First-principles data

Calculations on WTaO5 [No. 15] with DFT-PBEsol yield an average of the 4 shortest interatomic distances from the Ta site of 1.852 Å.